Calculated properties

| Crystal | Case | Theory | Remark | Nearest-neighbour distance from the molecule's O to surface Hf [Å] | Nearest-neighbour distance from the molecule's H to surface O [Å] | Maximum O-H bond strain in the molecule on adsorption [%] | Adsorbate net charge from Bader analysis [e] |
|---|---|---|---|---|---|---|---|
| amorphous HfO<sub>2</sub> with 6.7 OH/nm² | butanoic acid adsorbed, slab cell with a surface area of 1.19 nm² | r2SCAN+rVV10 | one patch of a glass that a learned potential made | 2.34 | 1.56 | 6 | -0.04 |